Compound	Symmetry	System	Functional	Result
Ba3ZnNb2O9	P-3m1	T = 600 K	r2SCAN	frequency ω at which the normalized cumulative κL reaches 50% 75 cm-1; frequency ω at which the normalized cumulative κL reaches 90% 328 cm-1
AlSiP	P3m1	electron transport	HSE06+SOC	peak relaxation-time-normalized power factor at 600 K with S at least 100 μV K⁻¹ in absolute value 34 ×10¹⁰ W/(m K² s)